the gas-phase dissociative electron attachment e⁻ + In(OH)(Me-amd)2 → In(Me-amd)2 + OH⁻, Me-amd: N,N'-dimethylacetamidinato by r2SCAN-D4//ωB97X-D3(BJ) (remark: not checked against measurements) → minimum energy thermochemically required for the reaction at 0 K 2.15 eV
gas-phase dissociative ionization e⁻ + NbCl4(OSiMe3) → NbCl3(OSiMe3) + Cl⁺ + 2 e⁻ by PBE0-D3(BJ)//ωB97X-D3(BJ) (remark: not checked against measurements) → minimum energy thermochemically required for the reaction at 0 K 16.18 eV
gas-phase ion-pair formation e⁻ + ScCl2(NEtMe) → ScCl2⁻ + NEtMe⁺ (rearranged) + e⁻ by CCSD(T)//ωB97X-D3(BJ) (remark: not checked against measurements; spin-contaminated) → minimum energy thermochemically required for the reaction at 0 K 7.76 eV
gas-phase dissociative electron attachment e⁻ + PtCl2(PMe3) → PtCl2⁻ + PMe3 by ωB97M-V//ωB97X-D3(BJ) (remark: not checked against measurements) → minimum energy thermochemically required for the reaction at 0 K -0.59 eV